{"formula": "H-terminated Si(110) (apart from the reaction site)", "case": "band of the symmetric C-H stretch of CH3 bonded to Si (one mode per cell) at the reacting site before the step SiH2CH3* → SiH* + CH4(g) (at two bonded surface atoms (Si-SiH2CH3 and Si-H)), cell area 1.3 nm²", "xc": "PBEsol", "remark": "not checked against measurements", "IR intensity per cell with the field normal to the surface [km/mol]": 1.7}
{"formula": "gas-phase reaction MgCl(NiPr2) → MgCl + NiPr2", "xc": "a collision-limit estimate on ωB97M-V//PBE0-D3(BJ)", "remark": "not checked against measurements", "log10 k∞ (s⁻¹), upper bound, 200 °C": -15.0, "log10 k∞ (s⁻¹), upper bound, 300 °C": -9.2, "log10 k∞ (s⁻¹), upper bound, 400 °C": -5.1}
{"formula": "CF3C(O)CC(O)CF(O)O on Cu(111)", "xc": "r²SCAN+rVV10//rev-vdW-DF2", "remark": "the same calculation in rev-vdW-DF2 missed its lab check", "E_form using H2O, CH4, HF and H2 gases as references [eV]": 11.09}
{"formula": "interstitial chlorine in amorphous InGaZnO4", "case": "at a site where it relaxes in charge state -1 to a chloride ion with Cl–Zn bond lengths of 2.48, 2.55 and 2.57 Å, Fermi level at the CBM, relative to ½Cl2", "xc": "HSE06 (relaxed in HSE06)", "remark": "a learned potential made the glass; not checked against measurements; one site in one model", "defect formation energy, q = -1 [eV]": -0.40}
{"formula": "gas-phase ion-pair formation e⁻ + CuCl(SMe2) → Cu(SMe2)⁺ + Cl⁻ + e⁻", "xc": "ωB97M-V//ωB97X-D3(BJ)", "remark": "not checked against measurements", "Eth (thermochemical, 0 K) [eV]": 6.95}
{"formula": "solid Cu4(C3H5O2)4 (C3H5O2 has SMILES CCC(=O)[O-])", "case": "molecular crystal, space group P-1, 2 formula units per primitive cell, an ordered model of a disordered crystal", "xc": "rev-vdW-DF2", "remark": "the crystal's bond lengths may be wrong, to judge by measurements", "mean bond length ⟨d(Cu–O)⟩ [Å]": 1.880, "mean bridged Cu-Cu distance [Å]": 2.644, "mean Cu-Cu bond length [Å]": 2.698, "shortest intermolecular O···H distance [Å]": 2.29, "shortest H···H contact between neighboring molecules [Å]": 2.14, "shortest intermolecular C···H distance [Å]": 2.74}
{"formula": "rock salt Al0.67Sc0.33N with P on 8.33% of the anion sites", "case": "relaxed lattice parameters and positions (zero stress), one Al32Sc16P4N44 SQS, no configurational averaging", "xc": "r²SCAN+rVV10", "effective CN of N": 5.3, "average bond length lav of N [Å]": 2.084}
{"formula": "CuAu-ordered GaAlAs2", "sg": "P-4m2", "case": "Sc on Al's site, an ordered alloy", "xc": "HSE06", "stable dopant charge state q (the only one) [e]": 0.00}
{"formula": "wurtzite AlN with Mg on 16.7% of the cation sites and Si on 16.7% of the cation sites", "case": "(0001) film at +3% biaxial strain, one quasi-random Al32Mg8Si8N48 cell", "xc": "r²SCAN+rVV10", "average AIM (Bader) charge of Al [e]": 2.49, "average AIM (Bader) charge of Mg [e]": 1.70, "average AIM (Bader) charge of Si [e]": 3.12, "average AIM (Bader) charge of N [e]": -2.47}
{"formula": "grain-boundary Sn in bcc Mo, S3 (112)[1-10] symmetric tilt boundary", "case": "area per solute atom of 0.73 nm²", "xc": "RPBE", "remark": "only its sign in r2SCAN was checked against measurements", "free-surface minus interface segregation energy per solute atom (Rice-Wang, negative = embrittling), with the most stable site on either fracture surface [eV]": -2.25}
{"formula": "porous carbon-doped oxide (SiCOH) with a methyl-to-silicon ratio of 2:3 (Si27C18O45H54 supercell)", "case": "reaction Si-O + HF → Si-F + H-O of one molecule with one Si-O bond, one site selected for low final-state energy, d(Si–O) = 1.63 Å, ∠Si–O–Si = 138°, attacked Si with 3 O and 1 C neighbors, leaving O with 2 Si", "xc": "r²SCAN+rVV10", "remark": "this method missed its lab check on reaction energies; the glass is a bond-switching model", "ΔG of reaction at 25 °C, 1 bar per gas [eV]": -0.17, "ΔG of reaction at 400 °C, 1 bar per gas [eV]": 0.38, "ΔG of reaction at 900 °C, 1 bar per gas [eV]": 1.08}
{"formula": "an extra Co atom in borosilicate glass with four B to 15 Si", "case": "charge -1, Fermi level at mid-gap, mean over cells' lowest sites", "xc": "HSE06 on r²SCAN geometries", "remark": "not checked against measurements; the glass is a bond-switching model", "solution energy referenced to the isolated Co atom [eV]": 1.48}